Simulation summary

With rev-vdW-DF2, we obtain for substitutional Pd at a top-layer Al site of the Al-terminated θ-CuAl₂(001) surface (Pd relaxes off the site) a height of Pd above the clean surface's top atoms of -0.38 Å, a displacement of Pd from the lattice site of 0.86 Å, a distance from Pd to the nearest Al of 2.49 Å, a distance from Pd to the nearest Cu of 2.71 Å, a Bader charge of Pd of -1.65 e and a largest displacement of a host atom of 0.61 Å.